The reaction [C5H14NSi]* + Mo(NtBu)2(NMe2)2 → NMe2* + [C5H14NSi]Mo(NtBu)2(NMe2)* (Mo(NtBu)2(NMe2)2 = bis(tert-butylimido)bis(dimethylamido)molybdenum) at a full inhibitor layer of (dimethylamino)trimethylsilane (bound by SiMe3(NMe2) → SiC5H14N* + ½ H2; 2.0 per nm²) on bare W(110) (1.48 nm² cell, gas at 10 Pa) was studied in transition-state theory on rev-vdW-DF2//r2SCAN+rVV10 (remark: not checked against measurements; with estimated vibrations), where its common logarithm of the rate coefficient for the reverse process (per second) at 250 °C equals -1.4.